Calculated properties

At the DFT-HSE06 level, C substituting for O paired with a F interstitial defect in quartz (SiO₂) in P3₂21 (charge 0, spin 1/2, about C1 symmetry, nucleus: O with 2 Si at 1.61 Å, 2.77 Å from the atom with the most spin) shows a PAW-sphere p spin population of the atom of 0.011 electrons.
According to DFT-HSE06, W on Hf's site in monoclinic HfO2 in P21/c (charge -2, spin 1, about C1 symmetry, nucleus: O with 2 Hf at 2.01 to 2.04 Å and 1 W at 2.05 Å, 2.05 Å from the atom with the most spin) (remark: this charge is never the stable one) has a PAW-sphere p spin population of the atom of 0.040 electrons.